First-principles data

compound; symmetry; system; method; mean separation of the defect's nitrogen atom from 3 neighbouring germanium atoms [angstrom]; length of the shortest F–Ge bond at the defect center [angstrom]
rutile GeO2; P42/mnm; F on O's site next to N on O's site, charge 0, C2v symmetry; HSE06 at r2SCAN's lattice; 1.819; 1.975